Simulation summary

CoS$_2$C$_2$N$_2$ (C2/m, no. 12) by time-dependent r²SCAN => main peak of electron energy loss by TDDFT 20.4 eV
SbTe$_2$Se$_6$ (P$\bar{1}$, no. 2) by r²SCAN+rVV10 => bulk modulus 13 GPa
CrAs (11$\bar{2}$4) surface (P6$_3$/mmc, no. 194) by r2SCAN meta-GGA => work function 4.59 eV
Co3Pd4 (R-3m) by DFT (PBEsol) => shear modulus 79 GPa, Young's modulus 212 GPa
FeY$_3$Ge$_3$ (C2/m, no. 12) by r2SCAN meta-GGA => density 6.07 g/cm³, energy above competing phases 38 meV/atom, cohesive energy 4.89 eV/atom, states at Fermi level 0.42 per eV per atom
Pt$_2$Co (I4$_1$/amd, no. 141) by r2SCAN meta-GGA => formation energy -0.13 eV/atom
Ta$_5$Ba$_2$O$_9$ (201) surface (P4/mmm, no. 123) by r2SCAN meta-GGA => surface energy 1.54 J/m2
ScHfSb (P4/nmm) by r²SCAN+rVV10, for the best-conducting or the mean polarisation (remark: above a zero of ε1 at 1.26 eV that is too damped to count) => energy of the lowest plasmon for the best-conducting or the mean polarisation 16.93 eV